Calculated properties

Formula	Space group	Method	Computed Eg^dir [eV]	Computed fundamental gap including spin–orbit effects [eV]	Computed lowest direct energy gap with spin–orbit effects [eV]
AgMgF₃	R3̄c	HSE	4.70	4.14	4.50